At the r²SCAN+rVV10 level, V4N in Pm-3m (-0.5% biaxial strain in the (110) plane) shows a DOS within ~0.2 eV of E_F of 1.120 states/eV per atom, an energy relative to the unstrained structure of -0.465 meV atom⁻¹ and a ⟨σ_∥⟩ (tension positive) of 0.999 GPa.
At the LAK level, Rh₅Hf in Cmmm, No. 65 (fixed TiRh₅ cell) shows a DOS within ~0.2 eV of E_F of 0.955 states/eV per atom.
At the DFT-PBEsol level, Cu₄PtCo₃ in P2/m, No. 10 ((001) biaxial strain, ε = -1.6%) shows a DOS within ~0.2 eV of E_F of 0.967 states/eV per atom, a spin polarization near the Fermi level of -62.85 %, a maximum atom-resolved spin moment of 1.706 Bohr magnetons, an energy relative to the unstrained structure of 3.954 meV atom⁻¹ and a ⟨σ_∥⟩ (tension positive) of -3.401 GPa.
At the r²SCAN+rVV10 level, MnSe5F in P1 shows a DOS within ~0.2 eV of E_F of 0.174 states/eV per atom, a spin polarization near the Fermi level of 27.83 % and a maximum atom-resolved spin moment of 4.396 Bohr magnetons.
According to DFT-HSE06, IrNb in P4/mmm, No. 123 ((100) biaxial strain, ε = -2.4%) has a DOS within ~0.2 eV of E_F of 0.602 states/eV per atom and a ⟨v_F⟩ of 8.127 10⁵ m/s.
At the DFT-PBEsol level, SrHg₄As₂ in R3̄m, No. 166 (-2.4% axial strain in the [112̄0] direction) shows a DOS within ~0.2 eV of E_F of 0.310 states/eV per atom and a uniaxial stress (+ tensile, − compressive) of -0.548 GPa.
According to DFT-r2SCAN, CoUP₂ in P4/nmm, No. 129 (+3% axial strain in the [001] direction) has a DOS within ~0.2 eV of E_F of 0.631 states/eV per atom, a spin polarization near the Fermi level of 61.98 % and a maximum atom-resolved spin moment of 2.128 Bohr magnetons.
At the N12 level, GaTi₂N in R3̄m, No. 166 shows a DOS within ~0.2 eV of E_F of 0.462 states/eV per atom and a ⟨v_F⟩ of 2.943 10⁵ m/s.